Computed values

AsH3 adsorbate on the clean (111) surface of aluminum, associative (non-dissociative) adsorption at 0.91 nm⁻² by r²SCAN+rVV10 -> shortest bond from adsorbate As to surface Al 2.74 Å, largest change in As-H bond length on adsorption -0.004 Å